First-principles data

| Crystal | Symmetry | Case | Method | Remark | Heat of formation [eV per atom] | experiment |
|---|---|---|---|---|---|---|
| NiAgCu2 | P-3m1 | - | DFT-PBE | - | 0.13 | - |
| In4SnPb3 | I-42m | - | MACE-MPA-0 (machine-learned potential) | - | 0.08 | - |
| ZnLiKS₂ | I4̄m2 | - | PET-OMAD-S (machine-learned potential) | - | -1.15 | - |
| ordered BiSbSe₀.₅S₀.₅Te₂ | Cm | free-standing 2D crystal, 1-layer-thick film | optB88-vdW | doubtful: it includes the strain energy of another functional's geometry | -0.13 | - |
| YAlO₃ | P3m1 | - | DFT-PBE | doubtful: it includes the strain energy of another functional's geometry | -2.96 | YAlO3 (perovskite, Pnma): formation enthalpy = -1813.4 kJ/mol, or -3.7589 eV/atom (298 K) |
| α-SnO | - | free-standing 2D crystal, 1-layer-thick film | DFT (LDA) | doubtful: it includes the strain energy of another functional's geometry | -1.41 | - |
| Mg2CdAg3 | P-3m1 | - | DFT-PBEsol | doubtful: it includes the strain energy of another functional's geometry | -0.20 | - |
| Cu₃Pt₂Co₃ | P4mm | - | DFT-PBEsol | - | -0.04 | - |
| ZnTiTaSi | Fmmm | - | RPBE | doubtful: it includes the strain energy of another functional's geometry | -0.21 | - |
| VNbTiHfO₈ | Pm | - | DFT-PBEsol | - | -2.96 | - |
| Sn₃HfSe₂S₆ | C2/m | - | r²SCAN+rVV10 | - | -0.81 | - |
| NbTa₂TiC₄ | Cmmm | - | DFT-r2SCAN | - | -0.84 | - |